Simulation summary

rigid-ion Morse (force field) gives BaSrMg3O5 (space group Imm2, #44) a bulk modulus of 97 GPa. GGA-PBEsol gives Sc2AlN3 (space group Pmmm, #47) a bulk modulus of 222 GPa. GGA-PBEsol gives Al2NP (space group P3m1, #156) a bulk modulus of 117 GPa. PET-OMat-S (machine-learned potential) predicts that Hg4ZnSe5 (space group R3m) has a bulk modulus of 43 GPa. GGA-PBEsol predicts that Mg3SeTe2 (space group I-4m2, #119) has a bulk modulus of 40 GPa. GGA-PBEsol predicts that Cs4ZnSb2 (space group R-3m, #166) has a bulk modulus of 11 GPa. GGA-PBEsol gives Cu4Ni2Sn3Sb3 (space group R32) a bulk modulus of 105 GPa. GGA-PBEsol gives Pd4Ge (space group Cmmm) a bulk modulus of 176 GPa. GGA-PBEsol gives LiCNS (space group R3m, #160) a bulk modulus of 16 GPa. GGA-PBEsol gives PtPdSi (space group F-43m, #216) a bulk modulus of 207 GPa. PET-MAD-S 1.6 (machine-learned potential) gives Mg2ZnGa5 (space group Cmmm) a bulk modulus of 56 GPa. PET-MAD-S 1.6 (machine-learned potential) gives Sc6As2PSe3 (space group C2/m, #12) a bulk modulus of 85 GPa. PET-MAD-S 1.6 (machine-learned potential) predicts that Ca2RuIrGaSi (space group Pmm2, #25) has a bulk modulus of 28 GPa. GGA-PBEsol gives LaNiGe (space group I4_1md, #109) a bulk modulus of 98 GPa. PET-OMAD-S (machine-learned potential) gives SnGe3Si8 (space group P3m1) a bulk modulus of 75 GPa. HSE06 gives Ta6As5P (space group P-62m, #189) a bulk modulus of 196 GPa.